Calculated properties

crystal	case	functional	remark	result
the reaction Rh(acac)(cod)* → Rh(acac)* + cod* on Rh(111) precovered with 5.1 O per nm²	1.57 nm² cell, acac: acetylacetonate, cod: 1,5-cyclooctadiene	rev-vdW-DF2	this method missed its lab check on clean surfaces' barriers; the barrier may be far too high, as the path may not begin at the reactant's lowest pose; only an estimate, as no saddle converged	activation energy (E_a) relative to the adsorbed reactant state 2.01 eV
reaction HCOOH* → HCO* + OH* on Ir(211) precovered with 1.6 (MeCp) per nm²	cell cross-section 1.82 nm^2	RPBE//rev-vdW-DF2	-	activation energy (E_a) relative to the adsorbed reactant state 0.53 eV; E_a of the reverse step, with the products adsorbed apart as the reference 1.34 eV
reaction Ru(CH2CHCHCH2)(PhEt)* → Ru(cyclo[C(CHCH3)CHCHCHCHCH])(CH2CHCHCH2)* + H* on Ru(10-11)	PhEt: ethylbenzene	r²SCAN+rVV10//rev-vdW-DF2	the same calculation in rev-vdW-DF2 missed its lab check; an adsorbate's ring lies on the surface, and has nearly left its metal	activation energy (E_a) relative to the adsorbed reactant state 0.61 eV